When Li3Mn(CO3)2(O2) (space group P-1) is calculated with r2SCAN+U, the E_f is -1.78 eV/atom.
When BiMoO4 (space group P21/c) is calculated with r2SCAN+rVV10, the E_f is -1.81 eV/atom.
We ran r2SCAN+rVV10 on BiSb2S5 (space group C2) and found that its E_f is -0.33 eV/atom.
When La2Co3Ni7 (space group Pmma) is calculated with DFT-r2SCAN, the E_f is -0.15 eV/atom.
When LuCr2Mo5O12 (space group R3) is calculated with r2SCAN+U, the E_f is -2.26 eV/atom.
We ran r2SCAN+rVV10 on YBiSnO6 (space group P2/c) and found that its E_f is -2.17 eV/atom.
When Fe2ScSbS5 (space group P21/c) is calculated with r2SCAN+rVV10, the E_f is -0.86 eV/atom.
We ran DFT-r2SCAN on TaPtCu (space group Pnma) and found that its E_f is -0.42 eV/atom.
We ran r2SCAN+rVV10 on zinc-blende gallium bismide and found that its E_f is 0.01 eV/atom.
When ScInSe3 (space group P3m1) is calculated with r2SCAN+rVV10, the E_f is -1.30 eV/atom.
When Th2OsH3O2 (space group Immm) is calculated with r2SCAN+rVV10, the E_f is -1.80 eV/atom.
When YAu3P2 (space group Ibam) is calculated with r2SCAN+rVV10, the E_f is -0.53 eV/atom.
When Ag3ZrNbS5 (space group Cm) is calculated with r2SCAN+rVV10, the E_f is -0.88 eV/atom.
We ran r2SCAN+rVV10 on Ga(CO3)F (space group P21/c) and found that its E_f is -1.89 eV/atom.
We ran r2SCAN+rVV10 on AgMoPO4F2 (space group P-1) and found that its E_f is -2.12 eV/atom.
When CsEu2F7 (space group C2/m) is calculated with r2SCAN+rVV10, the E_f is -3.84 eV/atom.